Calculations on HgPuI2 (space group R3m) with r²SCAN+rVV10 yield a computed band gap of the insulating spin channel of 2.54 eV.

With r2SCAN, we obtain for Ba3Pu2MoO9 (space group P2/m, monoclinic) a computed band gap of the insulating spin channel of 3.74 eV.

Calculations on Na2UPuS4 (space group P2/m, monoclinic) with r2SCAN yield a computed band gap of the insulating spin channel of 3.44 eV.

With r2SCAN, we obtain for Sr2HfIrO6 (space group C2/m, monoclinic) a computed band gap of the insulating spin channel of 2.71 eV.

Calculations on Tl5V3Cl12 (space group P-62m, hexagonal) with r²SCAN+U+rVV10 yield a computed band gap of the insulating spin channel of 2.99 eV.

Calculations on Rb3Ag2PuCl9 (space group C2/m, monoclinic) with r²SCAN+U yield a computed band gap of the insulating spin channel of 2.29 eV.

With r²SCAN+rVV10, we obtain for Rb3Na2US6 (space group C2/m) a computed band gap of the insulating spin channel of 1.49 eV.

Calculations on KLi4Cu3F12 (space group Im-3, cubic) with r2SCAN yield a computed band gap of the insulating spin channel of 2.24 eV.

Calculations on Cs2CuAmBr6 (space group Fm-3m, cubic) with r²SCAN+rVV10 yield a computed band gap of the insulating spin channel of 3.46 eV.

With r²SCAN+rVV10, we obtain for Rb3Ce3CdS8 (space group R-3m, rhombohedral) a computed band gap of the insulating spin channel of 1.55 eV.

Calculations on Ba2NiRuO6 (space group R-3m, rhombohedral) with r²SCAN+U yield a computed band gap of the insulating spin channel of 1.33 eV.

Calculations on Yb2AmNbO6 (space group Pc, monoclinic) with r2SCAN yield a computed band gap of the insulating spin channel of 1.44 eV.

Calculations on americium oxybromide (space group P4/nmm, tetragonal) with r2SCAN yield a computed band gap of the insulating spin channel of 4.25 eV.

With r2SCAN, we obtain for Sr2LuRhO6 (space group P21/c) a computed band gap of the insulating spin channel of 2.91 eV.

With r²SCAN+U, we obtain for Mn2V4O9 (space group C2/c) a computed band gap of the insulating spin channel of 4.43 eV.

With r2SCAN, we obtain for Cs2YCu3F12 (space group C2/m, monoclinic) a computed band gap of the insulating spin channel of 1.34 eV.